Calculations on RbKBi2S4 (space group C2) with r2SCAN+rVV10 yield an electron effective mass of 0.49 m_0. With r2SCAN, we obtain for intermetallic CaYIr2Al (space group Imm2) an average QTAIM atomic volume of Ca of 12.9 Å^3, an average QTAIM atomic volume of Y of 15.7 Å^3, an average QTAIM atomic volume of Ir of 31.3 Å^3 and an average QTAIM atomic volume of Al of 9.7 Å^3. With r2SCAN, we obtain for Ta3AuN (space group Cmcm) a mean Bader effective charge Q_B of Ta of 1.15 e, a mean Bader effective charge Q_B of Au of -1.55 e and a mean Bader effective charge Q_B of N of -1.89 e. Calculations on intermetallic La2AuAl2 (space group C2/m) with r2SCAN yield a hyperbolic bandwidth of 0.00 eV and an average imaginary part of the interband relative permittivity (800–2500 nm) of 37. In the lab, InNbO4 (wolframite, P2/c) shows a bulk modulus of 179 GPa. With r2SCAN, we obtain for indium orthoniobate (space group Cmcm) a ∂E_g/∂p of 37.8 meV/GPa, a calculated ∂E_g/∂(ln V) of -2.62 eV, a calculated direct-gap volume deformation potential a_V of -4.48 eV and a K of 69.3 GPa. With r2SCAN, we obtain for the sodium scandium protactinium selenide Na4Sc3PaSe8 (space group R-3m) a DOS(E_F) of 0.52 per eV per atom. With r2SCAN, we obtain for the lithium titanium phosphide Li11TiP5 (space group Cm) an electron effective mass of 1.70 m_0. With r2SCAN+U shifted to the HSE06 gap, we obtain for the potassium sodium cobalt oxide KNa2CoO4 (space group I-42m) a calculated absorption onset relative to the band gap of 0.03 eV, an optical absorption edge at 10 μm⁻¹ (direct transitions only) of 2.44 eV, a direct contribution to the absorption coefficient at 589 nm of 0.00 per μm and an ideal solar conversion efficiency of a 0.5 micron thick PV cell without phonon-assisted absorption of 14.0 %. With r2SCAN, we obtain for ScAuAl (space group Pnma) a R(450 nm) of 45 %, a R(550 nm) of 50 %, a R(633 nm) of 52 % and a R(650 nm) of 52 %. With r2SCAN, we obtain for RbTaTeO6 (space group P-31c) a conduction-band density-of-states effective mass of 1.7 m_0, a CB effective density of states at 300 K of 5.5e+19 cm^-3, a splitting between the lowest and second-lowest conduction bands of 0.00 eV, a hole effective mass of 7.5 m_0, a density of states effective mass of holes of 9.9 m_0 and a N_v at 300 K of 7.8e+20 cm^-3. With r2SCAN, we obtain for the barium silver fluoride Ba2AgF6 (space group Cmce) a mass density of 5.61 g/cm³. With r2SCAN+rVV10, we obtain for K6Po2Se (space group Immm) a conduction-band density-of-states effective mass of 0.28 m_0, a CB effective density of states at 300 K of 3.8e+18 cm^-3, a splitting between the lowest and second-lowest conduction bands of 1.30 eV, a hole effective mass of 7.5 m_0, a density of states effective mass of holes of 13 m_0 and a N_v at 300 K of 1.2e+21 cm^-3. With r2SCAN+rVV10, we obtain for the francium cerium gold selenide FrCeAuSe3 (space group Cmcm) a Se 4p-band center vs. VBM (occupied states) of -2.16 eV. Calculations on Cr3AlC (space group Pm-3m) with r2SCAN yield a mean Cr spin magnetic moment including the spin polarization it induces of 2.32 μB. With r2SCAN+rVV10, we obtain for the lanthanum copper telluride LaCu3Te3 (space group R-3) an unsigned quadrupole coupling constant (QCC) of Cu of 4.53 MHz, a max. NQR freq. (Cu) of 2.29 MHz, a principal component of the electric field gradient at the tellurium site of 4.44 ×10²¹ V/m² and a η_Q(Te) of 0.90. With r2SCAN+rVV10, we obtain for C4H8CdF4MoN2O4 (space group P3221) a B/G of 2.16, a longitudinal speed of sound of 3.80 km s⁻¹, a transverse elastic wave velocity v_t of 2.03 km s⁻¹, a mean sound speed of 2.27 km s⁻¹, a Debye temperature of 310 K and a minimum lattice thermal conductivity κ_min of 0.92 W/m-K. Calculations on the bismuth indium molybdenum oxide BiIn2MoO8 (space group Cmmm) with r2SCAN yield a bare conduction-electron plasma energy E_p of 2.88 eV, a minimum unscreened plasma energy over polarizations of 0.11 eV, an energy of the lowest plasmon mode of 1.35 eV, an interband absorption edge of 1.50 eV, a width Δ(ħω) of the transparency band above the plasmon of 0.15 eV and a solar absorptance of an opaque sample of 72 %. Calculations on ClFGe (space group P1) with r2SCAN+rVV10 yield an energy spacing of the two uppermost valence bands of 0.24 eV. Calculations on intermetallic Cr2CoNi (space group Pmmm) with r2SCAN yield a mean Co spin magnetic moment including the spin polarization it induces of 1.21 μB. Calculations on intermetallic Y3RhAg2In3 (space group P-62m) with r2SCAN yield a mean Bader effective charge Q_B of Y of 1.66 e, a mean Bader effective charge Q_B of Rh of -1.30 e, a mean Bader effective charge Q_B of Ag of -1.41 e and a mean Bader effective charge Q_B of In of -0.29 e. Calculations on AsOsSe (space group P2_1/c) with r2SCAN yield a selenium 4p occupation number per atom of 4.1 and a Se 4p-band center vs. VBM (occupied states) of -4.62 eV. With r2SCAN, we obtain for intermetallic CaAu8Zn2 (space group C2/m) a DOS(E_F) (with SOC) of 0.22 per eV per atom. With r2SCAN+rVV10, we obtain for C8H10MnN12 (space group P-1) a manganese 3d occupation number per atom of 5.2, a Mn 3d-band center vs. VBM (occupied states) of -2.27 eV, a carbon 2p occupation number per atom of 2.3, a C 2p-band center vs. VBM (occupied states) of -6.44 eV, a nitrogen 2p occupation number per atom of 3.4 and a N 2p-band center vs. VBM (occupied states) of -5.59 eV. With r2SCAN+U, we obtain for Sn5W8O22 (space group P63/m) a modulus of rigidity of 41.0 GPa, a modulus of elasticity in tension of 104 GPa, a lateral contraction ratio ν of 0.27, a mass density of 8.30 g/cm³, a K of 72.7 GPa and a universal anisotropy index A^U of 0.46. Calculations on URuB4 (space group Cmmm) with r2SCAN yield a cell volume per atom of 10.2 A^3/atom. Calculations on V4C (space group I41/amd) with r2SCAN yield a PDOS(E_F) of vanadium 3d orbitals per eV per atom of V of 0.60 and a PDOS(E_F) of carbon 2p orbitals per eV per atom of C of 0.050. Calculations on Mg2Pd3P (space group R-3m) with r2SCAN yield a cell volume per atom of 15.8 A^3/atom. With r2SCAN+rVV10, we obtain for intermetallic CaInBi2 (space group P4/mmm) a Bi–Bi nearest-neighbor distance of 3.14 Å and a minimum calcium–indium bond distance d_min of 3.30 Å. With HSE06, we obtain for Cu4P8Si (space group I4_1/a) a calculated band gap of 1.92 eV. With r2SCAN, we obtain for Mn4Pd3Au8 (space group P4/mmm) an absolute value of the spin moment μ_S at the Mn site (SOC included) of 4.29 μB and a total spin moment (SOC included) of 18.36 μB per formula unit. Calculations on intermetallic MgNi2Al3 (space group P4/mmm) with r2SCAN yield a λ_dip (reflectance) of 470 nm and a R at the reflectance dip of 51 %. Calculations on Mg3Pd4Al2 (space group P-3m1) with r2SCAN yield an imaginary dielectric function ε_2 (interband only) at 0.5 eV of 49, an imaginary dielectric function ε_2 (interband only) at 0.75 eV of 23, an imaginary dielectric function ε_2 (interband only) at 1 eV of 9.5, an imaginary dielectric function ε_2 (interband only) at 1.25 eV of 5.7, an imaginary dielectric function ε_2 (interband only) at 1.5 eV of 4.1 and an imaginary dielectric function ε_2 (interband only) at 2 eV of 4.4.